Computed values

When wurtzite AlN alloyed with Zn and Si at 16.7% and 16.7% of the cation sites, respectively ((0001) film, equibiaxial strain -3%, one SQS realization, cell contents Al₃₂Zn₈Si₈N₄₈) is calculated with r2SCAN+rVV10, the cell volume normalised by the number of cation sites is 19.86 Å³, the ratio of the c to the a lattice parameter is 1.690, the ⟨u⟩ is 0.3712 and the mean of the two in-plane normal stresses (positive in tension) is -15.7 GPa.

When the aqueous reaction H3PO4 + [Si(O)(OH)2(OSiH3)]⁻ → [Si(O)(OH)2(OP(O)(OH)2)]⁻ + SiH3(OH) (undissociated molecules at 1 mol/L in pure water, no explicit solvent) is calculated with PBE0-D3(BJ)/SMD//B3LYP-D4 (remark: checked against only a few measurements), the ΔG_rxn at 25 °C is -75.1 kJ mol⁻¹.

We ran LAK on φ-AgIn₂ (remark: not checked against measurements) and found that its ρ₀λ product along a (constant mean free path approximation) is 9.62 ×10⁻¹⁶ Ω m², its c-axis ρ₀λ figure of merit in the constant-mean-free-path approximation is 9.35 ×10⁻¹⁶ Ω m² and its directionally averaged resistivity–mean free path product, constant-λ approximation is 9.53 ×10⁻¹⁶ Ω m².

When one H2O molecule in amorphous hydrogenated carbon (a-C:H) containing 36 at.% hydrogen (C₉₆H₅₄ model) is calculated with transition-state theory on r2SCAN on r2SCAN+rVV10 geometries (remark: not checked against measurements; the glass is a bond-switching model; may hold only below about 10^3 Pa; for the intact gas, which may also react with the glass; uncertain by an order of magnitude or more; a real film may be far more permeable), the log₁₀[P/(mol m⁻¹ s⁻¹ Pa⁻¹)] for the dilute gas at 25 °C, 5-cell median is -36.1.

When interstitial Al at the 30° Shockley partial in Si in Fd-3m (Burgers vector 1/6⟨112⟩, line along ⟨110⟩, glide plane (111), core structure: glide set, with its core atoms paired along the line, one defect per 15.4 Å of line) is calculated with DFT-r2SCAN (remark: this method missed its lab check), the defect–dislocation binding energy at EF = EV + 0.14 eV, positive for attraction is 1.16 eV and the defect–dislocation binding energy at EF = EV + 0.73 eV, positive for attraction is 1.29 eV.

When a cluster of 4 rhodium atoms on the (0001) face of α-Al₂O₃ fluorinated with 15.3 bridging fluorine atoms per square nanometer (putative global minimum, unreacted with the surface) is calculated with HSE06+D3(BJ)//r2SCAN+rVV10 (remark: the same calculation in r2SCAN+rVV10 missed its lab check), the average adatom–adatom binding energy per atom of the cluster, isolated-adatom reference (positive = attractive) is 1.67 eV, the binding energy per atom relative to free atoms (positive = bound) is 2.02 eV and the E_2 + E_2 − EN (adsorbed clusters, N the total number of atoms) is 3.61 eV.

We ran RPBE//r2SCAN+rVV10 on the reaction La-O-H* + Hf(NMe2)4 → La-O-Hf(NMe2)3* + HNMe2 (next cycle's ligand exchange; following O-H* + LaCp3 → O-La(C5H5)2* + CpH and then O-La(C5H5)2* + H2O → O-La(C5H5)(OH)* + CpH and then O-La(C5H5)(OH)* + H2O → O-La(OH)2* + CpH; the grafted La is bonded to two O and two OH of the surface) on alpha-cristobalite SiO₂ (101) surface, single silanol coverage 4.9 /nm² (1.63 nm² surface cell) (remark: r2SCAN+rVV10 missed its lab check on barriers; a barrierless path may exist; a lower path may exist; other bonds change too) and found that its Ea (relative to the adsorbed state) is 0.53 eV.

When the dissociation of adsorbed HCOO into adsorbed CO₂ and H on F-precovered Ir(111) (13.6 F atoms per nm²) (surface cell area 1.03 nm²) is calculated with harmonic transition-state theory on optB88-vdW//rev-vdW-DF2 (remark: the same calculation in rev-vdW-DF2 missed its lab check on clean surfaces' barriers; the barrier may be too high, as the path starts above the reactants' lowest state; the saddle is mainly another motion than the bond's breaking), the log10 of the forward rate coefficient in s⁻¹ at 200 °C is -6.4, the log10 of the forward rate coefficient in s⁻¹ at 300 °C is -2.7, the log10 of the forward rate coefficient in s⁻¹ at 400 °C is -0.1 and the log10 of the backward rate constant in site⁻¹ s⁻¹ at 300 °C and unit coverages is -2.5.

We ran PBE0-D3(BJ)//ωB97X-D3(BJ) on the gas-phase dissociative ionization e⁻ + SnH3(OSiMe3) → SnH2(OSiMe3)⁺ (rearranged) + H + 2 e⁻ (remark: not checked against measurements) and found that its 0 K thermochemical limit for the reaction is 9.44 eV.

When tetragonal (P42/nmc) ZrO₂ co-doped with 12.5 at.% Sc and 12.5 at.% Ta (cation basis) (stress-free, Zr₂₄Sc₄Ta₄O₆₄ SQS supercell, one configuration) is calculated with DFT-HSE06 (remark: not checked against measurements; the tetragonal cell is distorted, and is tetragonal only on average), the calculated Eg (counting any defect levels) is 5.5 eV.

When the reaction Si2H6(g) + H* → SiH3* + SiH4(g) (exchange with a surface group; the molecule's Si atom gives one of its own H atoms to the leaving group, and takes the surface's) at a surface Ge atom on H-covered Ge(110) (1.36 nm² cell) is calculated with rev-vdW-DF2//r2SCAN+rVV10 (remark: not checked against measurements), the Ea (relative to the adsorbed state) is 1.64 eV, the apparent barrier referenced to separated reactants is 1.40 eV, the backward barrier from the adsorbed products is 1.91 eV and the overall reaction barrier, maximum energy rise from any state to a subsequent state, including product desorption is 1.64 eV.

We ran HSE06 on r2SCAN geometries on an O atom (bonded to 1 Ga and 2 Zn; to 1 Ga and 3 Zn without the defect; 1.93 Å from the defect) at interstitial H (charge +1; as a hydroxyl; nearest metals In at 2.6 Å, Zn at 2.6 Å, In at 2.6 Å, Ga at 2.7 Å and Zn at 2.9 Å) in melt-quenched amorphous InGaZnO₄ (quench rate 3 K/ps) (remark: such values missed their lab check; a learned potential made the glass; includes a lasting rearrangement of the glass) and found that its ¹⁷O quadrupolar coupling constant C_Q is 4.27 MHz.

When bis(cyclopentadienyl)dimethylhafnium adsorbed on a full inhibitor layer of acetic acid (bound by AcOH + OH* → C2H3O2* + H2O; 6.7 per nm²) on amorphous HfO₂ with 6.7 OH/nm² (1.19 nm² supercell) is calculated with optB88-vdW//r2SCAN+rVV10 (remark: not checked against measurements; one patch of a glass that a learned potential made), the energy change on adsorption of the intact molecule (negative if bound) is -1.02 eV.

We ran DFT-r2SCAN on monoclinic (P21/c) Hf0.5Zr0.5O2 with Eu on 18.8% of the cation sites and compensating vacancies on 4.69% of the O sites (stress-free, one quasi-random Hf13Zr13Eu6O61 cell) and found that its tr(ε^S)/3 (static, relative) is 18.6, its lowest principal low-frequency permittivity at constant strain, electronic plus ionic is 16.3, its intermediate principal static κ at fixed strain is 19.3 and its largest principal static relative permittivity ε^S is 20.2.

When the gas-phase reaction TiCp2Br2 → TiCp2Br + Br is calculated with PBE0-D3(BJ), the interatomic distance from titanium to the bromine atom of the leaving ligand in the reactant is 2.494 Å, the total Mayer-Wiberg bond order to the leaving ligand is 0.80, the compliance-based force constant of the bond that breaks is 114 N/m, the q_Bader(leaving ligand) in the reactant is -0.60 e and the vertical electronic dissociation energy (unrelaxed fragments) is 306 kJ mol⁻¹.

We ran RPBE ΔSCF on r2SCAN+rVV10 geometries on a C atom (bonded to 3 H and C) of intact adsorbed SiMe3(OEt) on clean Mo(110) (adsorbed at an areal density of 0.89/nm²) (remark: its lab check passed, but had no case like this) and found that its C 1s core-electron binding energy (CEBE) from EF on a scale anchored to one measured line is 285.20 eV.

We ran PBE0-D3(BJ) on the gas-phase reaction SnH3(OtBu) → SnH3(OH) + Me2C=CH2 and found that its modulus of the imaginary harmonic frequency of the transition structure is 1711 cm^-1, its interatomic distance between carbon and hydrogen in the transition state, for the bond that breaks is 1.332 Å, its interatomic distance between oxygen and carbon in the transition state, for the bond that breaks is 1.993 Å and its internuclear distance of the partially formed O-H bond in the activated complex is 1.287 Å.

When wurtzite BeO (stress-free) is calculated with r2SCAN+rVV10, the mean Born effective charge of Be, ⊥ c is 1.81 e, the mean transverse (Born) effective charge Z*T of Be for displacement and polarization along c is 1.86 e, the mean Born effective charge of O, ⊥ c is -1.81 e and the mean transverse (Born) effective charge Z*T of O for displacement and polarization along c is -1.86 e.

When Pmmn Cu3Al(100) with one adsorbed H atom per cell (92 Å² surface cell, with the a axis shorter than b) is calculated with DFT-r2SCAN, the average Cu-H bonding distance, added atoms to substrate atoms is 1.73 Å.

We ran ωB97X-D3(BJ) on gaseous SeMe(iPr)⁻ (doublet, in loosely held pieces, anion of: isopropyl(methyl)selenium) (remark: the ion is at best metastable) and found that its minimum interatomic separation between Se and C is 1.964 Å.

We ran HSE06 on r2SCAN geometries on a Zn atom (bonded to 3 O; to 4 O without the defect; 2.34 Å from the defect) at an O vacancy (charge 0; the missing O was bonded to 1 Ga and 3 Zn; nearest metals Zn at 1.5 Å, Ga at 1.5 Å, Zn at 2.0 Å, Zn at 2.3 Å and Zn at 3.4 Å) in a-In–Ga–Zn–O with cation ratio In:Ga:Zn = 1:3:6 (remark: such values missed their lab check; a learned potential made the glass) and found that its C_Q(⁶⁷Zn) is 54.4 MHz.

We ran r2SCAN+rVV10//rev-vdW-DF2 on the cyclo[CH(SiI₃)CHCHCHCH](ad) → C5H5(ad) + SiI₃(ad) reaction on the Si termination of TiSi(210) (unit cell with b < c < a) (remark: the same calculation in rev-vdW-DF2 missed its lab check; close to its periodic image, so may depend on the cell's size) and found that its activation energy from the adsorbed reactant is 0.68 eV and its transition-state energy relative to the gas-phase reactant is -1.38 eV.

We ran ωB97M-V//ωB97X-D3(BJ) on the gas-phase dissociation ZnCl2(thf)⁺ → ZnCl2⁺ + THF (thf: tetrahydrofuran) (remark: not checked against measurements) and found that its dissociation energy (T = 0 K) is 2.72 eV.

We ran RPBE//rev-vdW-DF2 on Nb(CO)₄ adsorbed on the Si-terminated NbSi₂(10-12) surface (remark: the same calculation in rev-vdW-DF2 missed its lab check; the surface itself rearranges) and found that its ΔE_form (ref. Nb(s), CH₄(g), H₂O(g), H₂(g)) is 7.23 eV.

We ran r2SCAN-D4//ωB97X-D3(BJ) on the gas-phase ion-pair formation e⁻ + MoEtCl4 → MoCl4⁻ + C2H5⁺ + e⁻ (remark: not checked against measurements) and found that its 0 K thermochemical limit for the reaction is 6.66 eV.

We ran r2SCAN+rVV10 on wurtzite AlN with Ca on 18.8% of the cation sites and compensating vacancies on 6.25% of the N sites (stress-free, one quasi-random Al39Ca9N45 cell, single domain) (remark: this method missed its lab check) and found that its piezoelectric strain constant d33 is 8.9 pm/V, its piezoelectric strain constant d31 is -3.6 pm/V, its piezoelectric strain constant d15 is -3.6 pm/V and its piezoelectric strain coefficient d33,f of a laterally clamped film, along c is 5.73 pm/V.

We ran HSE06 on r2SCAN geometries on an O atom (bonded to 1 In, 1 Ga and 1 Zn; 3.92 Å from the defect) at interstitial H (charge -1; as a hydroxyl; nearest metals Zn at 2.3 Å, Zn at 2.3 Å, Zn at 2.5 Å, In at 2.7 Å and In at 3.1 Å) in a-In–Ga–Zn–O with cation ratio In:Ga:Zn = 4:2:3 (remark: such values missed their lab check; a learned potential made the glass; it may ionize in a larger cell; metals trap two of the electrons, and in HSE06 such forms are almost never as stable as charge +1) and found that its ¹⁷O quadrupolar coupling constant C_Q is 4.55 MHz.

When wurtzite GaN with Gd on 16.7% of the cation sites ((0001) film at +3% biaxial strain, one quasi-random Ga40Gd8N48 cell, uniform polarization reversal through the layered hexagonal structure) is calculated with DFT-PBEsol (remark: not checked against measurements), the ΔEsw (switching barrier) is 312.7 meV per formula unit and the end-point energy difference of the switching path (final minus initial) at fixed dopant arrangement is 1.0 meV per formula unit.

When migration of the iron interstitial in TiN in Fm-3m is calculated with DFT-r2SCAN, the net atomic charge of Fe from Bader analysis, lowest-energy state is 0.40 e, the magnetic moment of the iron atom in the minimum-energy configuration is 0.0 μB, the relaxation volume in the lowest-energy state is 15.6 Å³, the closest Fe-N contact in the lowest-energy structure is 1.92 Å and the closest Fe-Ti contact in the lowest-energy structure is 2.13 Å.

When Si migration by the interstitial mechanism in TiAlN2 in I41/amd (an ordered alloy) is calculated with optB86b-vdW on r2SCAN geometries (remark: not checked against measurements; a lower, disordered structure isn't counted), the migration barrier Em (∥ [100]) is 1.28 eV, the migration barrier in all three dimensions is 1.30 eV and the transition-state solution energy of Si, highest saddle, vs. elemental bulk Si is 10.19 eV.

When polar orthorhombic (Pca21) HfO2 with Nd on 6.25% of the cation sites and compensating vacancies on 1.56% of the O sites ((111) film at +2% biaxial strain, one quasi-random Hf30Nd2O63 cell, single domain, axis 1 the long one and 3 along the polarization as counted from fluorite) is calculated with DFT-r2SCAN (remark: not checked against measurements), the stiffness tensor element c11 is 229 GPa, the stiffness tensor element c22 is 354 GPa, the stiffness tensor element c33 is 355 GPa, the stiffness tensor element c23 is 101 GPa, the stiffness tensor element c13 is 51 GPa and the stiffness tensor element c12 is 77 GPa.

When gaseous Co(iPr-fmd)2 (iPr-fmd: N,N'-diisopropylformamidinato) is calculated with ωB97M(2)//PBE0-D3(BJ), the energy of the doublet relative to the quartet is -0.8 kJ/mol.